Calculated properties

crystal & symmetry & case & method & remark & result & experiment \\
\hline
tetragonal NiPd$_2$PtSi$_4$ & P4mm, #99 & - & MACE-MPA-0 (machine-learned potential) & - & G$_{Hill}$ 61.63 GPa; Young's modulus (Voigt–Reuss–Hill average) 164.7 GPa; stiffness matrix element C11 202.7 GPa; stiffness matrix element C12 146.7 GPa; stiffness matrix element C13 123.5 GPa; stiffness matrix element C33 346.2 GPa & - \\
fcc Fe & Fm-3m & - & EAM (force field) & not the ground state & G$_{Hill}$ 28.67 GPa; Young's modulus (Voigt–Reuss–Hill average) 78.59 GPa; stiffness matrix element C11 105.6 GPa; stiffness matrix element C12 98.76 GPa; stiffness matrix element C44 80.00 GPa; isotropic Poisson ratio (VRH) 0.370 & Young's modulus 120 GPa (austenite (fcc), 1185 K, dynamic technique), C11 154 GPa (fcc, 1428 K), C12 122 GPa (γ (fcc), single crystal, 1428 K, adiabatic, approximate), C44 77 GPa (γ (fcc), single crystal, 1428 K, adiabatic, approximate); Fe (Im-3m): Poisson's ratio 0.29 (Armco iron); Fe (α, Im-3m): shear modulus 80 GPa (298 K) \\
In7P4As2Sb & Cm & - & SevenNet-l3i5 (machine-learned potential) & - & G$_{Hill}$ 26.19 GPa; Young's modulus (Voigt–Reuss–Hill average) 66.95 GPa; isotropic Poisson ratio (VRH) 0.278; estimated Vickers hardness (empirical correlation) 3.955 GPa; longitudinal sound speed in the polycrystalline material 4.142 km s⁻¹; polycrystalline transverse sound velocity 2.297 km s⁻¹ & - \\
GaAlSb2 & R3m & - & PBE & - & G$_{Hill}$ 28.88 GPa; Young's modulus (Voigt–Reuss–Hill average) 71.93 GPa; stiffness matrix element C11 90.34 GPa; stiffness matrix element C12 27.95 GPa; stiffness matrix element C13 22.80 GPa & - \\
defect chalcopyrite mercury thiogallate & - & - & PBE & - & G$_{Hill}$ 21.13 GPa; Young's modulus (Voigt–Reuss–Hill average) 53.18 GPa; stiffness matrix element C11 53.60 GPa; stiffness matrix element C12 24.65 GPa; stiffness matrix element C13 29.76 GPa & - \\
Cu2ZnSiO4 & P-3m1 & - & MACE-MPA-0 (machine-learned potential) & - & G$_{Hill}$ 47.90 GPa; Young's modulus (Voigt–Reuss–Hill average) 128.4 GPa; stiffness matrix element C11 188.6 GPa; stiffness matrix element C12 76.65 GPa; stiffness matrix element C13 109.1 GPa; stiffness matrix element C33 280.0 GPa & - \\
Ni3Cu5 & P2/m & - & EAM (force field) & - & G$_{Hill}$ 61.09 GPa; Young's modulus (Voigt–Reuss–Hill average) 161.7 GPa & - \\
Pb6SeTe5 & P2/m & - & PET-MAD-S 1.6 (machine-learned potential) & - & G$_{Hill}$ 20.52 GPa; Young's modulus (Voigt–Reuss–Hill average) 52.49 GPa; isotropic Poisson ratio (VRH) 0.279; longitudinal sound speed in the polycrystalline material 2.907 km s⁻¹; polycrystalline transverse sound velocity 1.609 km s⁻¹; Debye temperature from elastic wave velocities 164.4 K & - \\
CdZn7S6Te2 & P3m1 & - & PET-OMAD-S (machine-learned potential) & - & G$_{Hill}$ 26.48 GPa; Young's modulus (Voigt–Reuss–Hill average) 69.79 GPa; stiffness matrix element C11 100.7 GPa; stiffness matrix element C12 47.98 GPa; stiffness matrix element C13 39.58 GPa; stiffness matrix element C33 119.9 GPa & - \\
Y6ZnGaC2 & Fm-3m & - & PET-MAD-S 1.6 (machine-learned potential) & - & G$_{Hill}$ 57.05 GPa; Young's modulus (Voigt–Reuss–Hill average) 139.9 GPa; stiffness matrix element C11 175.2 GPa; stiffness matrix element C12 40.08 GPa; stiffness matrix element C44 50.95 GPa; isotropic Poisson ratio (VRH) 0.226 & - \\
tetragonal germanium & P4$_3$2$_1$2, #96 & - & PBE & - & G$_{Hill}$ 41.90 GPa; Young's modulus (Voigt–Reuss–Hill average) 98.95 GPa; energy difference ΔE relative to the diamond-type (A4) structure 141.1 meV per atom; isotropic Poisson ratio (VRH) 0.181; estimated Vickers hardness (empirical correlation) 6.327 GPa & Ge (Fd-3m): shear modulus 54.8 GPa, Young's modulus 131.9 GPa (298 K), Poisson's ratio 0.27 (298 K); Ge (diamond, Fd-3m): Vickers hardness 780 kgf/mm² \\
hexagonal ordered W$_{0.75}$Mo$_{0.25}$Te$_2$ & P-6m2, #187 & - & rVV10 & - & G$_{Hill}$ 28.34 GPa; Young's modulus (Voigt–Reuss–Hill average) 68.98 GPa; stiffness matrix element C11 119.4 GPa; stiffness matrix element C12 27.28 GPa; stiffness matrix element C13 14.21 GPa & - \\
monoclinic Al$_6$MoTi & C2/m, #12 & - & EAM (force field) & doubtful: it relaxed to a cell whose proportions differ from the given one's by over 8% & G$_{Hill}$ 20.79 GPa; Young's modulus (Voigt–Reuss–Hill average) 54.92 GPa; isotropic Poisson ratio (VRH) 0.321; longitudinal sound speed in the polycrystalline material 4.592 km s⁻¹; polycrystalline transverse sound velocity 2.360 km s⁻¹; Debye temperature from elastic wave velocities 306.1 K & - \\
Hg3S2Te & P3m1 & - & PBE & - & G$_{Hill}$ 13.24 GPa; Young's modulus (Voigt–Reuss–Hill average) 35.97 GPa; stiffness matrix element C11 63.82 GPa; stiffness matrix element C12 31.93 GPa; stiffness matrix element C13 29.11 GPa; stiffness matrix element C33 73.92 GPa & - \\
cubic potassium hexahydridoplatinate & Fm-3m, #225 & - & PBEsol & - & G$_{Hill}$ 9.53 GPa; Young's modulus (Voigt–Reuss–Hill average) 24.35 GPa; stiffness matrix element C11 30.33 GPa; stiffness matrix element C12 12.15 GPa; stiffness matrix element C44 9.84 GPa & - \\
wurtzite ZnO & P63mc & - & PBEsol & - & G$_{Hill}$ 40.70 GPa; Young's modulus (Voigt–Reuss–Hill average) 111.7 GPa; stiffness matrix element C11 204.6 GPa; stiffness matrix element C12 124.3 GPa; stiffness matrix element C13 110.3 GPa & shear modulus 45.5 GPa (298 K, isotropic average from single-crystal elastic constants), Young's modulus 125 GPa (ceramic, approximate, extrapolated to zero porosity, ultrasonic velocity), C11 209.7 GPa (zincite, single crystal, 298 K), C12 119.7 GPa (wurtzite), C13 105.1 GPa (zincite, single crystal, 298 K) \\
rhombohedral As$_2$K$_4$Zn & R-3m, #166 & - & PBEsol & - & G$_{Hill}$ 7.93 GPa; Young's modulus (Voigt–Reuss–Hill average) 20.51 GPa; stiffness matrix element C11 30.09 GPa; stiffness matrix element C12 9.71 GPa; stiffness matrix element C13 7.24 GPa & - \\
trigonal CdSe$_6$Zn$_5$ & P3m1, #156 & - & PET-OMAD-S (machine-learned potential) & - & G$_{Hill}$ 25.02 GPa; Young's modulus (Voigt–Reuss–Hill average) 65.75 GPa; stiffness matrix element C11 91.78 GPa; stiffness matrix element C12 44.43 GPa; stiffness matrix element C13 35.48 GPa; stiffness matrix element C33 116.5 GPa & - \\
C & Fd-3m & - & CHGNet 0.3.0 (machine-learned potential) & - & G$_{Hill}$ 245.6 GPa; Young's modulus (Voigt–Reuss–Hill average) 586.2 GPa; stiffness matrix element C11 555.1 GPa; stiffness matrix element C12 200.4 GPa; stiffness matrix element C44 305.4 GPa; isotropic Poisson ratio (VRH) 0.193 & shear modulus 534 GPa (diamond, natural diamond), Young's modulus 1141 GPa (diamond), C11 1079 GPa (diamond, single crystal, 298 K), C12 124 GPa (diamond, single crystal, 298 K, adiabatic), C44 576 GPa (diamond, single crystal, 298 K, adiabatic), Poisson's ratio 0.069 (diamond) \\
tetragonal ordered InP$_{0.5}$Sb$_{0.5}$ & P-4m2, #115 & - & MACE-MPA-0 (machine-learned potential) & - & G$_{Hill}$ 19.05 GPa; Young's modulus (Voigt–Reuss–Hill average) 50.61 GPa; stiffness matrix element C11 80.03 GPa; stiffness matrix element C12 28.38 GPa; stiffness matrix element C13 40.88 GPa; stiffness matrix element C33 62.51 GPa & - \\
cubic AgCoF$_6$K$_2$ & Fm-3m, #225 & - & MACE-MPA-0 (machine-learned potential) & - & G$_{Hill}$ 12.51 GPa; Young's modulus (Voigt–Reuss–Hill average) 33.50 GPa; stiffness matrix element C11 51.45 GPa; stiffness matrix element C12 26.18 GPa; stiffness matrix element C44 12.43 GPa; isotropic Poisson ratio (VRH) 0.339 & - \\
tetragonal Cs$_2$CuF$_6$Sb & P4/mmm, #123 & - & PBEsol & - & G$_{Hill}$ 13.43 GPa; Young's modulus (Voigt–Reuss–Hill average) 34.77 GPa; stiffness matrix element C11 94.98 GPa; stiffness matrix element C12 40.26 GPa; stiffness matrix element C13 17.19 GPa; stiffness matrix element C33 16.80 GPa & - \\
SmScIr4 & F-43m & - & PET-OMat-S (machine-learned potential) & - & G$_{Hill}$ 78.64 GPa; Young's modulus (Voigt–Reuss–Hill average) 208.4 GPa; stiffness matrix element C11 276.9 GPa; stiffness matrix element C12 158.9 GPa; stiffness matrix element C44 95.33 GPa & - \\
rhombohedral AlBiLaO$_6$Sc & R3, #146 & - & PBE & - & G$_{Hill}$ 46.44 GPa; Young's modulus (Voigt–Reuss–Hill average) 125.6 GPa; stiffness matrix element C11 238.2 GPa; stiffness matrix element C12 144.3 GPa; stiffness matrix element C13 96.28 GPa & - \\
ZrGeTe & P4/nmm & - & PBE+D3(BJ) & - & G$_{Hill}$ 64.99 GPa; Young's modulus (Voigt–Reuss–Hill average) 159.8 GPa; stiffness matrix element C11 168.1 GPa; stiffness matrix element C12 68.61 GPa; stiffness matrix element C13 70.70 GPa; stiffness matrix element C33 133.4 GPa & - \\
cubic germanium selenide & - & - & MACE-MPA-0 (machine-learned potential) & - & G$_{Hill}$ 33.24 GPa; Young's modulus (Voigt–Reuss–Hill average) 84.67 GPa; stiffness matrix element C11 159.3 GPa; stiffness matrix element C12 13.81 GPa; stiffness matrix element C44 18.46 GPa & - \\
cubic PTO & - & optimization started from an orthorhombic Pmmm cell & SCAN & - & G$_{Hill}$ 112.3 GPa; Young's modulus (Voigt–Reuss–Hill average) 285.2 GPa; relative total energy (P4mm phase taken as zero) 22.05 meV per atom; isotropic Poisson ratio (VRH) 0.270; longitudinal sound speed in the polycrystalline material 6.533 km s⁻¹ & PbTiO3 (P4mm): Young's modulus 81 GPa (298 K); PbTiO3 (phase not stated): Poisson's ratio 0.2 (approximate, ceramic with PbTiO3 main phase) \\
rock salt strontium oxide & Fm-3m, #225 & - & PBEsol & - & G$_{Hill}$ 59.99 GPa; Young's modulus (Voigt–Reuss–Hill average) 148.5 GPa; stiffness matrix element C11 185.5 GPa; stiffness matrix element C12 48.95 GPa; stiffness matrix element C44 55.02 GPa & shear modulus 58.7 GPa, Young's modulus 143 GPa (cubic, 293 K, polycrystal average from single-crystal data), C11 170 GPa (298 K), C12 46 GPa (rocksalt), C44 59.3 GPa (single crystal, 240 K) \\
tetragonal thorium oxytelluride & P4/nmm, #129 & - & PBEsol & - & G$_{Hill}$ 62.40 GPa; Young's modulus (Voigt–Reuss–Hill average) 155.3 GPa; stiffness matrix element C11 188.9 GPa; stiffness matrix element C12 81.06 GPa; stiffness matrix element C13 71.64 GPa; stiffness matrix element C33 115.8 GPa & - \\
LiBiF4 & R-3m & - & LDA & - & G$_{Hill}$ 20.98 GPa; Young's modulus (Voigt–Reuss–Hill average) 56.19 GPa; stiffness matrix element C11 123.6 GPa; stiffness matrix element C12 78.90 GPa; stiffness matrix element C13 42.93 GPa & - \\
inverse spinel magnesium gallate & Imma, #74 & - & r2SCAN & - & G$_{Hill}$ 101.3 GPa; Young's modulus (Voigt–Reuss–Hill average) 259.4 GPa; isotropic Poisson ratio (VRH) 0.280; longitudinal sound speed in the polycrystalline material 7.872 km s⁻¹; polycrystalline transverse sound velocity 4.351 km s⁻¹ & - \\
tetragonal Co$_5$Mn$_2$Ni & P4/mmm, #123 & - & PET-OMat-S (machine-learned potential) & - & G$_{Hill}$ 104.7 GPa; Young's modulus (Voigt–Reuss–Hill average) 240.9 GPa; stiffness matrix element C11 302.2 GPa; stiffness matrix element C12 6.73 GPa; stiffness matrix element C13 66.69 GPa; stiffness matrix element C33 165.8 GPa & - \\